Calculated properties

Formula	Space group	System	Theory	Remark	Result
zinc and tin co-doped GaN, hexagonal BN-like polymorph with planarity enforced, 16.7% and 16.7% of cation sites respectively	-	σ = 0, single SQS configuration, Ga32Zn8Sn8N48	DFT (PBEsol)	not checked against measurements	energy relative to the wurtzite phase 372.1 meV per formula unit
4H-SiC	-	vacancy–phosphorus complex (V_{C}–P_{Si}), C(k) and Si(k) sites, spin moment 1 μB in the +2 charge state and 0 μB in the +1 charge state, with the +1 state in a metastable geometry	DD-r²SCAN + one-dimensional multiphonon theory with HSE06 coupling	other routes probably dominate; such values missed their lab check badly, and real capture can be far faster	direct multiphonon hole capture cross-section at 300 K, charge state +1 1.3e-23 cm²
O_i point defect near the interface of a-HfO2 on a-SiO2	-	within amorphous HfO2, 5.3 Å off interface 1, attached to 2 O in charge state q = +2, to 3 Hf in charge state q = -2	HSE06 hybrid DFT	one site in one model; this method missed its lab check	isotropic part of the 17O hyperfine tensor at the atom with the largest spin, charge state +1 -56.1 MHz
non-crystalline In2O3	-	O atom (bonded to 4 In; 3.89 Å from the defect) at interstitial H (charge -1; as H on metal; nearest metals In at 1.9 Å, In at 2.0 Å, In at 2.8 Å, In at 3.3 Å and In at 3.6 Å)	LAK on r²SCAN geometries	such values missed their lab check; a learned potential made the glass; usually not the lowest form at this charge	¹⁷O QCC (C_Q) 2.70 MHz
amorphous oxide with a metal composition of In:Ga:Zn = 1:1:2	-	Zn atom (neighbours O at 1.92, 1.97, 2.00 and 2.21 Å; nearest metal Zn at 2.91 Å; 2.33 Å from the defect) at interstitial H (charge +1; as a hydroxyl; nearest metals Zn at 2.3 Å, Zn at 2.4 Å, Ga at 2.8 Å, Zn at 3.1 Å and Ga at 3.2 Å)	HSE06 on r²SCAN geometries	such values missed their lab check; a learned potential made the glass	C_Q(⁶⁷Zn) 28.4 MHz; asymmetry parameter η of the electric field gradient tensor 0.52
C	Fd-3m, cubic	arsenic–vacancy pair (V_{C}–As_{C}), total magnetic moment 1 μB for q = 0 and 0 μB for q = -1	r2SCAN meta-GGA	-	offset ΔQ of the potential energy curve minima for charge states 0 and -1 0.19 amu^½ Å; maximum atomic displacement between charge states 0 and -1 0.02 Å
amorphous oxide with a metal composition of In:Ga:Zn = 1:2:1	-	O atom (bonded to 2 In and 1 Zn at 1.91 to 2.09 Å), defect-free, melt-quenched sample 5	r2SCAN meta-GGA	such values missed their lab check; a learned potential made the glass	¹⁷O QCC (C_Q) 4.61 MHz; asymmetry parameter η of the electric field gradient tensor 0.26
zinc-blende ZnS	F-43m, cubic	nitrogen-on-sulfur substitution, total magnetic moment 1 μB for q = 0 and 0 μB for q = -1	HISS	one vibration describes it poorly; from an extrapolated curve; such barriers missed their lab check, and real ones can be far lower	hole capture barrier E_b (classical, CCD, initial charge state q = -1) 0.01 eV